{"compound": "NbWMo₃", "space_group": "I4mm, #107", "system": "(110) facet, d_slab = 6.7 Å", "method": "r2SCAN+SOC", "remark": "doubtful: it includes the strain energy of another functional's geometry", "surface energy per unit area [J/m^2]": 3.13}
{"compound": "LiIO₃", "space_group": "P6₃, #173", "system": "(10-10) facet, d_slab = 9.4 Å", "method": "vdW-DF-C09", "remark": "doubtful: it includes the strain energy of another functional's geometry", "surface energy per unit area [J/m^2]": 0.90}